Simulation summary

When potassium tantalum telluride (K₃TaTe₄) [I-43m, No. 217] is calculated with PET-OMat-S (machine-learned potential) (remark: without LO-TO splitting), the highest Γ-point phonon frequency is 202 cm^-1.

When HfZr₂Rh intermetallic [P4/mmm, No. 123] is calculated with RPA@r2SCAN, the heat of formation is -0.39 eV per atom.